DFT results

rev-vdW-DF2 predicts that Al(CH3CH(CH2)CH3)2(hfac) adsorbed on Al-terminated θ-CuAl2(001) (hfac: hexafluoroacetylacetonate) has a longest C-F bond length within the adsorbate of 1.37 Å.